Calculated properties

When alpha-AlAsO4 is calculated with DD-r2SCANH with spin-orbit coupling, the minimum direct energy gap less the fundamental gap with the dielectric-dependent hybrid DD-r²SCANH is 0.08 eV. When V2CN (space group No. 194) is calculated with DFT-r2SCAN, the crystallographic density Dx is 6.01 g/cm3, the E_compound − E_competing phases is 67 meV atom⁻¹, the E_coh is 6.35 eV/atom and the total DOS at the Fermi energy is 0.46 per eV per atom.